DFT results

r²SCAN+rVV10 run on fluorinated monoclinic HfO2(-111) surface (18.3 F/nm²), surface Hf atom (bonded to 3 O and 4 F, and to O of the adsorbate; 2.2 Å below the adsorbate-free surface's top heavy atom) beside intact adsorbed RuO4, coverage 0.76 per nm² (remark: the surface is metastable, as it has a lower form; a bond of the surface opens) finished: shortest Hf–O bond = 1.96 Å, largest bonded Hf–O distance = 2.28 Å, shortest Hf–F bond = 2.05 Å, largest bonded Hf–F distance = 2.37 Å, Hf–O bond length to the adsorbate = 2.33 Å